r2SCAN ΔSCF on r2SCAN+rVV10 geometries run on pristine Mo(110), surface Mo atom (bonded to 10 Mo, and to 2 F of the adsorbate; level with the adsorbate-free surface's top heavy atom; one of 4 alike) beside reacted SF6 (split into S (on Mo) and 6 × F (on Mo)), coverage 0.89 per nm² (remark: its lab check passed, but had no case like this; other products may be lower) finished: molybdenum 3d5/2 electron binding energy below the Fermi level after calibration against a single experimental peak = 227.98 eV, ΔEB(Mo 3d5/2) relative to the substrate line = 0.09 eV, initial-state contribution to the Mo 3d5/2 core-level shift relative to the substrate peak = 0.24 eV, Mo 3d5/2 final-state shift vs. the substrate line = -0.15 eV